Calculated properties

crystal & space group & case & method & remark & result \\
\hline
hexagonal Ga$_{3}$P$_{2}$As & P6$_{3}$mc & neutral P vacancy (V$_{P}$) (site 1 of 2), 36 atoms per supercell & DFT-LDA & doubtful & net spin moment of the cell 0.000 μB; largest spin moment on one atom 0.000 μB \\
monoclinic AsNbO$_{4}$ & P2$_{1}$ & neutral interstitial As (As$_{i}$), 24 atoms per supercell & DFT (r2SCAN) & doubtful: the cell isn't fully relaxed & net spin moment of the cell 1 μB; largest spin moment on one atom 0.207 μB \\
tetragonal SrTiO$_{3}$ & - & Bi on the Sr site (Bi$_{Sr}$), on 1 of 8 sublattice sites & TPSS & doubtful & net spin moment of the cell 0.322 μB; largest spin moment on one atom 0.039 μB \\
tetragonal SrMoO$_{4}$ & - & H on the O site (H$_{O}$), 6.25% H-doped & DFT (r2SCAN) & - & net spin moment of the cell 1 μB \\
monoclinic Rb$_{2}$KTlBr$_{4}$ & P2/m & neutral Br vacancy (V$_{Br}$) (next to 2 K, 3 Rb and 1 Tl), 32 atoms per supercell & DFT (r2SCAN) & - & net spin moment of the cell 1 μB; largest spin moment on one atom 0.218 μB \\
8H-CdI$_{2}$ & P3m1 & Te on the I site (Te$_{I}$) (site 2 of 8), on 1 of 24 sublattice sites & DFT (r2SCAN) & - & net spin moment of the cell 1 μB; largest spin moment on one atom 0.488 μB \\
orthorhombic Mg$_{6}$CdZnO$_{8}$ & Cmmm & Cu on the Mg site (Cu$_{Mg}$) (site 2 of 2), on 1 of 12 sublattice sites & r2SCAN+D4 & - & net spin moment of the cell 1 μB; largest spin moment on one atom 0.668 μB \\
monoclinic GaTe & C2/m & Hg on the Ga site (Hg$_{Ga}$) (site 1 of 3), 5.56% Hg-doped & HSE06+D3(BJ) & doubtful & net spin moment of the cell 0.492 μB; largest spin moment on one atom 0.060 μB \\
trigonal SrRu$_{2}$O$_{6}$ & P$\bar{3}$1m & Y on the Ru site (Y$_{Ru}$), 16.7% Y-doped & OFR2 & doubtful: the moment doesn't fit the electron count, so bands are partly filled on this k-mesh & net spin moment of the cell 1.238 μB; largest spin moment on one atom 1.315 μB \\
beta-GaS & - & Cr on the Ga site (Cr$_{Ga}$), on 1 of 16 sublattice sites & r2SCAN+D3(BJ) & - & net spin moment of the cell 2.998 μB; largest spin moment on one atom 3.156 μB \\
scheelite HfGeO$_{4}$ & - & Ir on the Ge site (Ir$_{Ge}$), 12.5% Ir-doped & mTASK & - & net spin moment of the cell 1 μB; largest spin moment on one atom 0.715 μB \\
hexagonal InGaO$_{3}$ & P6$_{3}$/mmc & Ni on the Ga site (Ni$_{Ga}$), on 1 of 8 sublattice sites & DFT-LDA & - & net spin moment of the cell 1 μB; largest spin moment on one atom 0.743 μB \\
CsKS & P4/nmm & neutral Cs vacancy, 24-atom cell & PBEsol+D3(BJ) & doubtful: the moment doesn't fit the electron count, so bands are partly filled on this k-mesh & net spin moment of the cell 0.877 μB; largest spin moment on one atom 0.072 μB \\
M'-GdTaO$_{4}$ & - & C on the O site (C$_{O}$) (3-fold site), 12.5% C-doped & DFT (r2SCAN) & - & net spin moment of the cell 16 μB; largest spin moment on one atom 6.959 μB \\
rhombohedral Rb$_{4}$CaBr$_{6}$ & R$\bar{3}$c & neutral Rb vacancy (V$_{Rb}$) (6-fold site), 44 atoms per supercell & vdW-DF2 & - & net spin moment of the cell 1 μB; largest spin moment on one atom 0.070 μB \\
RbLiCrO4 & P63 & Pt substituting for Li, 1 in 6 & vdW-DF2 & - & net spin moment of the cell 1.002 μB; largest spin moment on one atom 0.849 μB \\